Computed values

compound & symmetry & system & theory & remark & hole mass (harmonic mean over directions) [m_e] \\
\hline
InAl3N4 & P3m1 & - & PBEsol & - & 0.736 \\
ordered Hf$_{0.25}$Zr$_{0.25}$Ti$_{0.5}$O$_2$ & C222, orthorhombic & -1% equibiaxial strain in (100) & r²SCAN & doubtful & 2.486 \\